{"compound": "Al₄P₂AsSb", "space_group": "R3m, no. 160", "system": "(112̄0) face, 6.1 Å thin film", "method": "r2SCAN meta-GGA", "surface formation energy [J/m2]": 0.84}
{"compound": "monoclinic gallium telluride", "space_group": "C2/m, no. 12", "system": "nanosheet, 2-layer", "method": "PBE+D3(BJ)", "electron affinity [eV]": 3.67}